Calculated properties

Interstitial N in PtAl2 (Fm-3m) (most stable site, N taken from NH3 with release of H2) was studied in r2SCAN+rVV10 on rescaled r2SCAN geometries (remark: not checked against measurements; the lowest interstitial has a host atom off its site, which may take a high barrier to reach; in the undisturbed crystal it would dissolve less, bind to vacancies much more strongly and perhaps move faster), where its E_sol (no ZPE) equals 1.16 eV and its solution energy including r2SCAN zero-point energy equals 0.72 eV.
Within HSE06 hybrid DFT, interstitial O in a-InGaZnO4 at a reduced density of 5.53 g/cm³ (site whose q = 0 optimized structure is a peroxide, cation distances 1.96 Å (Zn) and 2.13 Å (In) for one O, 2.18, 2.24 and 2.33 Å (all In) for the other, n-type limit with EF at the CBM, ½O2 reservoir) (remark: a learned potential made the glass; not checked against measurements, and a related check on crystals missed; one site in one model; includes a lasting rearrangement of the glass) is found to have a formation energy in charge state -2 of -1.29 eV.
Within r2SCAN meta-GGA, HfO2:Gd (6.25 cat%) in the monoclinic P21/c phase with compensating V_O on 1.56% of sites (Hf30Gd2O63 SQS supercell, one configuration, matched to the polar phase's (001) plane at -3% biaxial strain, own lowest-energy orientation) (remark: not checked against measurements) is found to have an energy relative to the polar orthorhombic Pca2_1 film of -29.3 meV per formula unit.
Within r2SCAN meta-GGA, an O atom (bonded to 1 Ga and 3 Zn; 3.71 Å from the defect) at an O vacancy with one H 4.8 Å away (charge -1; as H on metal; the missing O was bonded to 1 In and 2 Zn; the metals nearest to the vacant site are In at 1.4 Å, Zn at 2.0 Å, Zn at 2.5 Å, Zn at 3.1 Å and Zn at 3.3 Å) in amorphous oxide with a metal composition of In:Ga:Zn = 1:1:2 (remark: such values missed their lab check; a learned potential made the glass; metals trap two of the electrons, and in HSE06 such forms are almost never as stable as charge +1) is found to have a ¹⁷O quadrupolar coupling constant C_Q of -2.11 MHz and an EFG asymmetry parameter η of 0.59.
Within r2SCAN meta-GGA, a Zn atom (bonded to 4 O; 3.46 Å from the defect) at interstitial H (charge -1; as a hydroxyl; nearest metals Ga at 2.4 Å, Zn at 2.6 Å, Zn at 2.7 Å, Zn at 2.8 Å and Zn at 2.8 Å) in amorphous Ga-Zn oxide (Ga:Zn = 1:5) (remark: not checked against measurements; a learned potential made the glass; metals trap two of the electrons, and in HSE06 such forms are almost never as stable as charge +1; includes a lasting rearrangement of the glass; without the cell's charged background, about 0.2 eV higher per unit of positive charge; with the core hole its sign may differ) is found to have an initial-state zinc 1s core-electron binding energy minus its mean value in the film without defects of -0.15 eV and a Zn 1s binding energy shift without final-state effects, relative to the same atom in the absence of the defect of 0.09 eV.
A Si atom (in C4H13N2OSi; bonded to O and 2 N, and to O of the surface) of the adsorbed product of the step O-SiH(NMe2)2* + H2O2 → O-Si(NMe2)2(OH)* + H2O (earlier: SiH(NMe2)3 binds at O-H and loses NMe2 as HNMe2) on α-cristobalite SiO2(101) with 4.9 single silanols per nm² (coverage 0.61 per nm²) was studied in HSE06 ΔSCF on r2SCAN+rVV10 geometries (remark: its lab check passed, but had no case like this; the product may have lower forms), where its binding energy Eb of the silicon 2p3/2 level with respect to the vacuum level of the surface without adsorbates (calibrated to one measured line) equals 107.82 eV and its Si 2p3/2 binding energy shift relative to the substrate peak equals -0.87 eV.
AlH2(dmap) adsorbed on Al/Cu-terminated θ-CuAl2(101) (dmap: 1-dimethylamino-2-propoxide) was studied in RPBE//rev-vdW-DF2 (remark: the same calculation in rev-vdW-DF2 missed its lab check; a bond is so stretched that an adsorbate may be little more than its pieces), where its surface binding energy of the adsorbate, Eb (negative if bound) equals -0.61 eV and its E_form (ref. Al(s), CH4(g), H2O(g), NH3(g), H2(g)) equals 4.48 eV.
Within HSE06+D3(BJ)//r2SCAN+rVV10, a lone Fe adatom on pristine Si(100) (asymmetric dimers, p(2×2) periodicity) (unreacted on the surface) (remark: the same calculation in r2SCAN+rVV10 missed its lab check; an atom lies within the surface; the intact adatom is only metastable) is found to have an energy required to remove the adatom from the surface to vacuum as a free atom of 2.70 eV.
gaseous S2F2 (name: disulfur difluoride) was studied in binary-encounter-Bethe (BEB) theory on G0W0 levels//ωB97X-D3(BJ) (remark: not checked against measurements), where its Maxwellian electron-impact ionization rate coefficient at Te = 2 eV equals 1.2e-16 m³/s, its Maxwellian electron-impact ionization rate coefficient at Te = 3 eV equals 1.2e-15 m³/s, its Maxwellian electron-impact ionization rate coefficient at Te = 5 eV equals 8.6e-15 m³/s and its Maxwellian electron-impact ionization rate coefficient at Te = 10 eV equals 5e-14 m³/s.
Within HSE06 hybrid DFT, interstitial H near the interface of HfSiO4 on Si(001) (7.9 Å into the Si from interface 2, the lower (001) face of Si against HfSiO4, bonded to 2 Si at charge +1, bonded to 1 Si at charge -1) (remark: one site in one model; a metastable level; this method missed its lab check) is found to have a vertical transition level relative to the Si valence band maximum, q = +1 → 0 of 0.91 eV, a lattice relaxation energy following the vertical +1 → 0 transition of 0.09 eV, a vertical transition level relative to the Si valence band maximum, q = 0 → +1 of 0.75 eV, a lattice relaxation energy following the vertical 0 → +1 transition of 0.08 eV and a mass-weighted displacement ΔQ between charge states +1 and 0 of 1.3 amu^½ Å.
Within DD-RSH-CAM, Ge on Zr's site in ZrSiO4 (I41/amd) is found to have a (0/2−) defect level above the top of the valence band of 4.75 eV and a (0/2−) defect level below the bottom of the conduction band of 3.25 eV.
Within r2SCAN meta-GGA, an O atom (bonded to 1 In and 2 Ga; 3.51 Å from the defect) at interstitial H (charge +1; as a hydroxyl; nearest metals In at 2.5 Å, Ga at 2.5 Å, Ga at 2.7 Å, Ga at 3.1 Å and Ga at 3.1 Å) in amorphous In-Ga oxide (In:Ga = 1:1) (remark: not checked against measurements; a learned potential made the glass; includes a lasting rearrangement of the glass; without the cell's charged background, about 0.2 eV higher per unit of positive charge; with the core hole its sign may differ) is found to have an initial-state oxygen 1s core-electron binding energy minus its mean value in the film without defects of -0.61 eV and an O 1s binding energy shift without final-state effects, relative to the same atom in the absence of the defect of 0.04 eV.
The reaction S-S + NH3 → S-NH2 + H-S of one molecule with one S-S bond in amorphous GeS2 (at one 2.06 Å bond picked as typical, with the attacked S bonded to 1 S and 1 Ge, and the leaving S to 1 S and 1 Ge at an angle of 94° to the bond, in the product) was studied in r2SCAN+rVV10 (remark: a learned potential made the glass), where its partial charge of the attacked sulfur from Bader analysis equals 0.06 e, its AIM charge on the departing sulfur atom equals -0.34 e, its Bader charge q of the N from the incoming molecule equals -1.22 e and its partial charge (Bader) on the transferred H equals 0.01 e.
Within r2SCAN meta-GGA, a near-interface V_Al in a pseudomorphic Al0.25Ga0.75N/GaN(0001) heterostructure (6.1-Å depth in Al0.25Ga0.75N relative to interface 2, where Al0.25Ga0.75N meets the (000-1) N-face of GaN, 4 bonds to N) (remark: one site in one model; shallow levels aren't counted; the defect moves or rebonds away from this site) is found to have a q(EF = E_VBM), GaN of 3 e and a stable charge state at the CBM of GaN of -3 e.
Within harmonic transition-state theory on rev-vdW-DF2, cleavage of SiH3Cl* into SiH3* + Cl* on a tetragonal WSi2(112) slab terminated by Si and pre-covered by 9.6 CO per nm² (slab area 1.24 × 10⁻¹⁴ cm² per cell) (remark: this method missed its lab check on clean surfaces' barriers; the layer has a lower arrangement that the search missed; the surface itself rearranges; counts from the reactant's rearranged layer; the top may be too high, as its layer is in a higher form than the reactant's; the search may have missed a lower arrangement of the layer; may include a further rebuilding of the surface; the layer is metastable) is found to have a decadic logarithm of the reactive sticking coefficient at 300 °C in the absence of blocking by the layer of -13.4.
Within DD-PBE0 on HSE06 geometries, W on Si's site in 3C-SiC (F-43m) (3C polytype, charge +1, spin 1/2, about D2d symmetry, nucleus: Si with 4 C at 1.88 to 1.89 Å, 5.34 Å from the atom with the most spin, mean of 8 alike) (remark: the isotropic part lacks core polarization) is found to have a ²⁹Si Fermi contact term of -1.95 MHz and an anisotropic ²⁹Si hyperfine constant b (A∥ = a + 2b) of -0.10 MHz.
the loss of one O atom from adsorbed HCOOH to the Mo(110) surface, leaving CHOH* and O*, at a CH2CHCH2 precoverage of 2.7 per nm² (slab area 1.12 × 10⁻¹⁴ cm² per cell) was studied in harmonic transition-state theory on optB88-vdW//rev-vdW-DF2 (remark: the same calculation in rev-vdW-DF2 missed its lab check on clean surfaces' barriers; an adsorbed state may be short-lived), where its log10 of the site-normalized backward rate constant in s⁻¹ at unit coverages, 300 °C equals -1.5.
A complex of beryllium replacing aluminum and magnesium replacing aluminum (BeAl–MgAl) in wurtzite AlN (P63mc) (ground-state structure at each charge state q) was studied in HSE06 hybrid DFT (remark: the pair may not be bound; not checked against measurements), where its lowest principal elastic dipole moment at charge -2 and EF = Ev (positive sign: defect expands the lattice) equals -10.8 eV, its elastic dipole tensor, middle principal component, q = -2, EF at VBM, positive if the defect expands the lattice equals 9.7 eV and its largest elastic dipole eigenvalue at charge -2, Fermi energy at the valence-band maximum (positive if the lattice expands) equals 10.1 eV.
Within r2SCAN meta-GGA, yttrium replacing tin (YSn) in ordered inverse spinel Zn2SnO4 (P4122) is found to have a number of unpaired electrons (q = +1) of 0.0, a number of unpaired electrons (q = 0) of 1 and a number of unpaired electrons (q = -1) of 0.0.
Within r2SCAN meta-GGA, interstitial palladium diffusion in sinoite (Si2N2O) (path: the lowest for long-range travel along one line, charge +1) (remark: a rival form or path lies close; the supercell may bias an open shell's anisotropy; not checked against measurements) is found to have a rate of change of the diffusion barrier with equibiaxial tensile strain in the (001) plane of -83 meV/% and a slope of the hopping barrier versus tensile strain for uniaxial loading along [100] of -3 meV/%.
Within HSE06 ΔSCF on r2SCAN geometries, a complex of a boron antisite on the nitrogen site and beryllium replacing boron (BN–BeB) in hexagonal BN (at the measured lattice, charge +3, atom: N with 4 B at 1.54 to 1.58 Å, 1.5 Å from the defect) (remark: such values missed their lab check) is found to have a N 1s core-electron binding energy shift (ΔCEBE) relative to the pristine lattice of 4.56 eV.
Within r2SCAN meta-GGA, a Ga atom (bonded to 4 O; 3.77 Å from the defect) at interstitial H (charge +1; as a hydroxyl; nearest metals In at 2.6 Å, Zn at 2.7 Å, In at 2.8 Å, Zn at 2.9 Å and In at 3.0 Å) in amorphous oxide with a metal composition of In:Ga:Zn = 1:2:1 (remark: such values missed their lab check; a learned potential made the glass) is found to have a ⁷¹Ga quadrupole coupling constant (C_Q) of 21.9 MHz and an EFG asymmetry parameter η of 0.85.
The band of the less bonded S-H stretch of hydrogen-bonded SH2 bonded to Zn (2 modes per cell) at the reacting site before the step S-H* + MoO2Cl2 → S-MoO2Cl* + HCl on H2S-covered zinc-blende ZnS(110) (one molecule per topmost Zn, degree of dissociation into SH and H equal to 1/3) (computational cell 1.2 nm² in area) was studied in DFT (PBEsol) (remark: not checked against measurements), where its IR intensity per cell with the field normal to the surface equals 6.7 km/mol.
Within DFT (PBEsol), adsorbed atomic N on the (111) surface of Ir (Fm-3m) (unreconstructed, with the B step (close-packed, with a triangular microfacet), on the vicinal (332) surface with terraces 12.5 Å wide, one N per 8.1 Å of step, with N at the step, in an fcc hollow, bonded to 2 Ir of the step's edge and 1 Ir of the terrace) (remark: not checked against measurements; on a coarse k-mesh; may be a saddle) is found to have a site energy referenced to the most favourable position at the step of 0.20 eV.